DFT results

NaPbIrH6 in F-43m by MACE-MPA-0 (machine-learned potential) => Hill-averaged shear modulus GH 13.65 GPa, E_VRH 37.58 GPa, c11 76.62 GPa, c12 37.59 GPa, c44 10.71 GPa, νH 0.376
intermetallic KLi2AcBi2 in P-3m1 by PBEsol => hole effective mass (harmonic mean over directions) 0.181 m_e, Hill-averaged shear modulus GH 19.62 GPa, E_VRH 45.31 GPa, c11 65.00 GPa, c12 7.36 GPa
Mg2CeSi2 in P4/mmm, Sr substituting for Ce, 25% Sr by r²SCAN => DOS near EF (about ±0.4 eV) 0.616 states/eV per atom, DOS spin polarization near EF 47.12 %, net spin magnetic moment per cell 2.925 μB, largest local spin magnetic moment μ_spin 0.878 μB
intermetallic MoFePtNi in I-4m2, (100)-oriented surface, 3.6-Å-thick slab by BEEF-vdW (remark: doubtful: it includes the strain energy of another functional's geometry) => surface energy γ 2.33 J/m2
CuAl2Se4 in P-42m, neutral Se vacancy, 28-atom cell by MS-PBEl => DOS near EF (about ±0.4 eV) 0.461 states/eV per atom
YScTi2O7 (yttrium scandium titanium oxide) in C2 by SevenNet-0 (machine-learned potential) => ΔEf -3.35 eV atom⁻¹
thallium tin trichloride in R3c, In replacing Sn, substituted fraction x = 1/6 by HSE06 => calculated width of the largest electronic gap close to EF 1.269 eV, calculated ε(lowest unoccupied) − ε(highest occupied) 0.000 eV
FrRbSb3 (francium rubidium antimonide) in Fmmm, Sn replacing Sb (site 1 of 2), substituted fraction x = 1/18 by AM05 (remark: doubtful: it includes the strain energy of another functional's geometry) => substitution energy 0.40 eV
YWO4 in C2/c, neutral W vacancy, 24-atom cell, from the pure elements by OFR2 (remark: doubtful: it includes the strain energy of another functional's geometry) => E_f 5.02 eV
HfGe (hafnium germanide) in Fm-3m, (001)-oriented surface, 10.7-Å-thick slab by r²SCAN+SOC => surface energy γ 1.02 J/m2
NaCsPH in P3m1, (11-20)-oriented surface, 20.3-Å-thick slab by r²SCAN => E_vac − E_VBM 2.96 eV
Ir4SeO7 in P1, far pair by r²SCAN+D3(BJ) (remark: doubtful: it includes the strain energy of another functional's geometry) => energy of the pair relative to the two isolated defects -0.848 eV